Calculated properties

[r²SCAN] LiAcBe₂H₈ in P-3, No. 147: shear modulus of elasticity = 22.3 GPa, modulus of elasticity in tension = 50.6 GPa, lateral contraction ratio ν = 0.14, density = 3.44 g cm⁻³, incompressibility K = 23.1 GPa, A^U = 0.65
[r²SCAN+rVV10] Li2SnGeBr6 in R3: Sn 5s orbital occupancy per atom = 1.9, VBM-referenced center of mass of the occupied Sn 5s partial DOS = -4.80 eV, Sn 5p orbital occupancy per atom = 1.5, Ge 4s orbital occupancy per atom = 1.9, VBM-referenced center of mass of the occupied Ge 4s partial DOS = -6.09 eV, Ge 4p orbital occupancy per atom = 1.7
[r²SCAN] CuGa₃ in Immm, No. 71: width of the hyperbolic frequency range = 0.00 eV, mean interband ε″ (800–2500 nm) = 65
[r²SCAN+U] RbTiF₄ in Cmcm, No. 63: Ti–F nearest-neighbor distance = 1.90 Å, Rb–F nearest-neighbor distance = 2.79 Å
[r²SCAN] FeRhIr in P3m1: bulk modulus B0 = 252 GPa
[r²SCAN+rVV10] CsTaSiS5 in P-1: me* (DOS) = 1.5 mₑ, CB effective density of states at 300 K = 4.6e+19 cm^-3, splitting between the lowest and second-lowest conduction bands = 0.85 eV, effective mass of holes = 1.5 mₑ, mh* (DOS) = 3.2 mₑ, valence-band effective DOS at 300 K = 1.5e+20 cm^-3
[r²SCAN] CaIrPt in Imma, No. 74: real part ε1 of the complex permittivity for 633 nm light = -13, imaginary permittivity ε″ at 633 nm = 25
[r²SCAN] ScAlB4 in Cmmm: stiffness matrix element C11 = 557 GPa, stiffness matrix element C12 = 67.4 GPa, stiffness matrix element C13 = 29.4 GPa, stiffness matrix element C22 = 536 GPa, stiffness matrix element C23 = 42.0 GPa, stiffness matrix element C33 = 387 GPa
[r²SCAN] A15 Mo3Si in Pm-3n: free-carrier plasma energy without interband screening = 5.86 eV, solar absorptance at zero transmittance = 37 %, daylight transmittance of a 10 nm film = 13 %, mean interband ε″ (800–2500 nm) = 39
[r²SCAN] Mn3Ta2Se8 in Pbam: stiffness matrix element C11 = 27.4 GPa, stiffness matrix element C12 = 12.8 GPa, stiffness matrix element C13 = 6.9 GPa, stiffness matrix element C22 = 44.7 GPa, stiffness matrix element C23 = 10.3 GPa, stiffness matrix element C33 = 125 GPa
[r²SCAN+U] CsPu3F10 in C2/m: average volume per atom = 16.3 A^3/atom
[r²SCAN+rVV10] Na₃SnCl₆ in R3, No. 146: Néel temperature = 12 K, TMF = 17 K, Curie–Weiss temperature = -17 K, spin wave (SW) bandwidth WSW = 8.8 meV, spin-wave velocity vsw (maximum) = 8.2 km/s, slowest spin-wave velocity vsw = 3.8 km/s